hexagonal Nb1 Ru2 [P6_3/mmc], in the MoRu2 lattice by PBEsol -> intrinsic resistivity at 300 K 24 uOhm cm
bcc lithium by PBEsol -> intrinsic resistivity at 300 K 11 uOhm cm [lab value: resistivity = 8.47 μΩ cm (273 K)]